F-43m CdS(110) on Pca21 ZrO2(110) | r2SCAN+rVV10 with HSE06 band edges | valence offset (film less substrate) 1.27 eV | conduction offset (film less substrate) -2.12 eV
P63/mmc GaS(0001) on Fm-3m PbSe(100) | r2SCAN+rVV10 with HSE06 band edges | valence offset (film less substrate) -1.60 eV
chalcopyrite MgGeP2(110)/trigonal SrMg2Sb2(0001) heterointerface | r2SCAN+rVV10 with HSE06 band edges | valence offset (film less substrate) -0.84 eV | conduction offset (film less substrate) -0.05 eV
monoclinic ScAl3N4(010) [wurtzite (11-20)]/cubic Ge(110) heterointerface | r2SCAN+rVV10 with HSE06 band edges | valence offset (film less substrate) -2.95 eV | conduction offset (film less substrate) 1.42 eV
chalcopyrite CuInTe2(001)/cubic CuI(100) heterointerface, lattice match 2 | r2SCAN+rVV10 with HSE06 band edges (remark: not checked against measurements) | valence offset (film less substrate) 0.19 eV | conduction offset (film less substrate) -1.53 eV
hexagonal CaIn2P2(0001)/cubic RuSi(100) heterointerface | r2SCAN+rVV10 with HSE06 band edges | valence offset (film less substrate) 0.26 eV | conduction offset (film less substrate) 0.71 eV
monoclinic Al2O3(100)/4H-CdBr2(0001) [4H polytype] heterointerface | r2SCAN+rVV10 with HSE06 band edges | valence offset (film less substrate) -0.12 eV | conduction offset (film less substrate) 2.63 eV
cubic AlAs(111)A/trigonal AgScSe2(0001) heterointerface | r2SCAN+rVV10 with HSE06 band edges | valence offset (film less substrate) 0.29 eV | conduction offset (film less substrate) 0.92 eV